Computed values

[r2SCAN+rVV10] clean Pt(111), surface Pt atom (bonded to 9 Pt, and to Cl of the adsorbate; level with the adsorbate-free surface's top heavy atom; one of 6 alike) beside the adsorbed product of the step TiCl3* → TiCl2* + Cl* (earlier: TiCl4 dissociates at its bond to Cl), coverage 0.94 per nm² (remark: the program warned about the relaxation's electronic state; the product may have lower forms): smallest bond length d(Pt–Pt) = 2.69 Å, length of the longest platinum–platinum bond = 2.95 Å, d(Pt–Cl_ads) = 2.48 Å